Computed values

Lu2TiNbGe2 (P-4m2, no. 115); r²SCAN; density 8.814 g/cm^3; mean nearest-neighbour distance 2.816 Å; unit-cell edge length a 3.990 Å; c 7.526 Å; mean distance d_avg of the 9 nearest atoms from the Lu site 3.077 Å
ordered Cd0.5Hg0.5S (P3m1, no. 156), SL with (m, n) = (4, 4); r²SCAN; density 6.086 g/cm^3; mean nearest-neighbour distance 2.554 Å; unit-cell edge length a 4.180 Å; c 27.20 Å; average distance from Cd to its 4 nearest neighbors 2.549 Å; average distance from Hg to its 4 nearest neighbors 2.564 Å